Computed values

- CaCdPt5Zn5 (space group P3m1): MACE-MPA-0 (machine-learned potential) volume 17.9 Å³ per atom